Calculated properties

| Formula | Symmetry | Theory | Remark | Formation energy [eV/atom] | experimental value |
|---|---|---|---|---|---|
| Cu2SiSe3 | Imm2 | DFT-r2SCAN | - | -0.35 | - |
| Cd2Zn2S3Se | R3m | SCAN+rVV10 | - | -0.80 | - |
| In3B2NAs4 | R3m | r2SCAN+SOC | doubtful: it includes the strain energy of another functional's geometry | 0.14 | - |
| HfPdZn4 | P4/mmm | PET-MAD-S 1.6 (machine-learned potential) | - | -0.30 | - |
| SrCO3 | C2/m | DFT-r2SCAN | - | -2.44 | SrCO3 (Pnma): formation enthalpy = -1220.1 kJ/mol, or -2.5291 eV/atom (298 K) |
| CsNa2SbSe4 | I-42m | PET-OMat-S (machine-learned potential) | - | -0.80 | - |
| ordered In0.2Ga0.8As0.4P0.6 | R3m | DFT-HSE06 | - | -0.44 | - |
| TiZn2Sb | I-4m2 | MACE-MPA-0 (machine-learned potential) | - | -0.17 | - |
| ordered NaMg0.5Zn0.5Sb0.75As0.25 | Fmm2 | DFT-r2SCAN | - | -0.45 | - |
| TiAu2Zn | P4/mmm | DFT-PBEsol | - | -0.36 | - |
| SrRuSi3 | I4mm | OFR2 | - | -0.44 | - |
| Pd3GeSi2 | P4/mmm | TM | doubtful: it includes the strain energy of another functional's geometry | -0.38 | - |
| ZnNi2Ga | P4/mmm | DFT-r2SCAN | - | -0.32 | - |
| CuHg2GaSe2S2 | P1 | DFT-PBEsol | - | -0.37 | - |
| Ta2Ga | P63/mmc | PET-OMat-S (machine-learned potential) | - | -0.10 | - |
| Au2CdHfSe2Te2 | Fmm2 | AM05 | doubtful: it includes the strain energy of another functional's geometry | -0.30 | - |
| NaAuS3 | C2/c | mBEEF | - | -0.45 | - |
| Hf3NiIr2Cu3Al3 | Imm2 | r2SCAN+rVV10 | - | -0.64 | - |
| Ti2MoAl5 | I4/mmm | PET-OMAD-S (machine-learned potential) | - | -0.30 | - |
| TaVNi6 | Cmmm | SevenNet-0 (machine-learned potential) | - | -0.32 | - |
| PbZnSn2Se4 | Pmmm | DFT-r2SCAN | - | -0.46 | - |
| CdSe | R3m | PET-OMat-S (machine-learned potential) | - | -0.62 | CdSe (P63mc): formation enthalpy = -32.6 kcal/mol (300 K) |
| Ti2Sn | P63/mmc | r2SCAN+D3(BJ) | - | -0.42 | - |
| Nb2CSi | Pmm2 | DFT (LDA) | - | -0.22 | - |